Calculated properties

compound & symmetry & method & remark & conduction-band effective mass [m₀] \\
\hline
Tl3SCl & C2/m & r2SCAN+rVV10 & - & 0.39 \\
orthorhombic TiSiO$_4$ (titanium orthosilicate) & Cmmm & mBJ & - & 1.12 \\
tetragonal NaAlTe$_2$ & P$\bar{4}$m2 & mTASK & - & 0.29 \\
NaRhTe2 & R-3m & r²SCAN & doubtful & 0.41 \\
RbYSTe & R3m & PBEsol & - & 0.50 \\
trigonal LaAgSeS & P3m1 & rMS-RPBEl & - & 0.44 \\
tetragonal LiCu$_2$PSe$_4$ & I$\bar{4}$2m & r²SCAN & doubtful & 0.87 \\
tetragonal Sr$_3$Sc$_2$O$_5$S & P4/mmm & LDA & - & 0.58 \\